DFT results

PET-MAD-S 1.6 (machine-learned potential) run on TaSiC2 (Pm) finished: cell volume per atom = 12.2 Å³/atom
PBE run on Ta2NbCN2 (Pm), +3% biaxial strain in the (100) plane finished: DOS within ~0.2 eV of EF = 0.254 states/eV per atom, total energy per atom referenced to zero strain = 35.65 meV/atom, mean in-plane stress σ∥ (positive = tensile) = 15.39 GPa
PBEsol run on Ba2CaIrO6 (Fm-3m) (remark: not the ground state) finished: magnetic moment per atom = 0.25 μ_B/atom
PET-OMat-S (machine-learned potential) run on Sr2ZnWS6 (Fm-3m) finished: E_f = -0.92 eV/atom
PBE+D3(BJ) run on Sn2S3Se (Imm2, #44), +1.5% biaxial strain in the (001) plane, other dimensions held finished: total energy per atom referenced to zero strain = 3.058 meV/atom, mean in-plane stress σ∥ (positive = tensile) = 1.296 GPa
MS2 run on Zr3Cu (Pm-3m, #221), -1.5% uniaxial strain along [111] finished: DOS within ~0.2 eV of EF = 1.223 states/eV per atom, mean magnitude of the group velocity on the Fermi surface = 2.864 10⁵ m/s, total energy per atom referenced to zero strain = 1.193 meV/atom, uniaxial stress (tension positive) = -1.394 GPa
HSE06@PBE run on CsBa2AsCl2 (P-6m2, #187), +1.5% uniaxial strain along [11-20] finished: calculated Eg^dir = 1.635 eV
PBE run on Cs2IrCl3I3 (R3m, #160) finished: theoretical density = 4.426 g cm⁻³, average distance from each atom to its closest neighbor = 2.806 Å, lattice parameter a = 7.987 Å, avg. NN distance at the Ir site (6 neighbors) = 2.527 Å
PBE run on β-Co (remark: doubtful) finished: theoretical density = 9.531 g cm⁻³, average distance from each atom to its closest neighbor = 2.440 Å, lattice parameter a = 3.450 Å, avg. NN distance at the Co site (12 neighbors) = 2.440 Å [experiment: density = 8.8 g/cm³ (fcc, 298 K), a = 3.54 Å (γ, fcc, high-temperature phase)]
LDA run on RbLi2CaSe4 (I4mm, #107) finished: theoretical density = 4.325 g cm⁻³, average distance from each atom to its closest neighbor = 2.714 Å, lattice parameter a = 3.938 Å, unit-cell parameter c = 22.55 Å, avg. NN distance at the Ca site (12 neighbors) = 3.159 Å
PBE run on Ni4AgZn5 (P4/mmm, #123), -0.75% uniaxial strain along [110] finished: lattice parameter a = 2.731 Å, unit-cell parameter c = 17.23 Å, theoretical density = 8.651 g cm⁻³, average distance from each atom to its closest neighbor = 2.535 Å, shortest Ag–X distance (X in the first shell) = 2.731 Å, distance from silver to the furthest atom in its first coordination sphere = 2.876 Å
r2SCAN run on SnPbZrNbO6 (Imm2), -1.5% uniaxial strain along [100] finished: cell volume per atom = 14.1 Å³/atom